First-principles data

Task: estimate the DFT-r2SCAN result for a substitutional N impurity at the As site next to a substitutional Sn impurity at the Ga site in gallium monoarsenide (charge -1, atom: Sn with 3 As at 2.70 to 2.71 Å and 1 N at 2.80 Å, part of the defect).
Answer: net Bader charge on Sn in the ground state 0.67 e

Q: What does DFT-r2SCAN give for amorphous Ru72B28 with one Ru atom replaced by Sn (site-averaged) (remark: a learned potential made the glass)?
A: The net atomic charge of Sn from Bader analysis is 0.74 e, the atoms-in-molecules (AIM) volume of Sn is 14.3 Å^3, the on-site magnetic moment of Sn is 0 μB and the NN distance around Sn is 2.48 Å.

Task: estimate the DFT-r2SCAN result for an extra Sn atom in amorphous LaAlO3 (charge 0, mean over cells' lowest sites) (remark: a learned potential made the glass).
Answer: net atomic charge of Sn from Bader analysis 0.24 e and total magnetization 0.0 μB

Q: What does DFT-r2SCAN give for Sn diffusing by the vacancy mechanism in Mo3Al in Pm-3n (substitutional on the Mo site, paired with V_Mo)?
A: The Q_Bader(Sn), lowest-energy state is -0.42 e, the local magnetic moment on Sn in the most stable configuration is 0 μB, the relaxation volume in the lowest-energy state is 0.9 Å^3, the shortest Sn-Al distance in the lowest-energy state is 2.73 Å and the shortest Sn-Mo distance in the lowest-energy state is 2.84 Å.